According to HSE06, C26H24CoN2O12 [#2] has a calculated smallest valence-to-conduction band separation at the same k-point of 3.48 eV.

At the r²SCAN level, PtSi3As2 [#1] shows an electron effective mass mn* (density of states) of 0.36 m₀, a Nc at 300 K of 5.4e+18 per cm³, a ΔE to next CB of 0.77 eV, a hole eff. mass of 0.32 m₀, a hole density-of-states effective mass of 0.70 m₀ and an effective density of states for holes at T = 300 K of 1.5e+19 per cm³.